Calculated properties

## orthorhombic WMoP₂N₂ in Pmc2₁, orthorhombic
HSE06 results
net magnetic moment μ: 0.0 μ_B/atom

## Li3Ti4Cl11 in P3
rev-vdW-DF2 results
heat of formation: -1.8 eV atom⁻¹

## cubic Ac₂Pd₂O₇ in Fd-3m, cubic
HSE06 results
calculated bandgap energy: 1.8 eV

## tetragonal TlGa₃As₄ in I-42m, tetragonal
HSE06 results
calculated lowest direct bandgap: 0.60 eV
calculated electronic band gap Eg with SOC included: 0.47 eV

## bytízite (Cu₃SbSe₃), (2 1 0) surface
r2SCAN+rVV10 results
surface formation energy: 0.4 J/m^2

## Fe2Mo3O12 in Ia-3d
r2SCAN+U results
heat of formation: -1.8 eV atom⁻¹
expt.: Fe2Mo3O12 (P21/c): formation enthalpy = -2937 kJ/mol

## monoclinic K₂PtTe₃ in C2/m, monoclinic, (1 1 0) surface
r2SCAN+rVV10 results
remark: perhaps lowered by a distortion
surface formation energy: 0.3 J/m^2

## FeAl12Mo11O36 in Cm
r2SCAN+U results
remark: the magnetic order is undecided
net magnetic moment μ: 0.0 μ_B/atom